Calculated properties

AsAt$_{3}$ (R-3); rev-vdW-DF2; min. optical phonon freq. at Γ (imag. as negative): 31.89 1/cm